Simulation summary

compound  system  theory  remark  maximum Gibbs energy rise from the reactants or any minimum to a later transition state at 25 °C [kJ/mol]
the aqueous cleavage of the Ge-H bond of Ge(GeH3)2F-H (a cluster model of germanium) by HF2⁻  3 further explicit waters, etchant at 1 mol/L, an alternative to the lowest path found, direct path with no adduct  LC-ωPBE-D3(BJ)/SMD//B3LYP-D4  this method missed its lab check; ωB97M-V's barriers for Ge and SiGe are far above those from measured etch rates  129.2